First-principles data

formula	symmetry	case	method	remark	classical capture barrier from the configuration-coordinate curves (hole capture at charge +1) [eV]
zinc-blende GaAs	F-43m	interstitial Ir, net spin 1 μB at charge +2 and 2 μB at charge +1	DD-r2SCAN	the spin is unsure; from an extrapolated curve; such barriers missed their lab check, and real ones can be far lower	0.02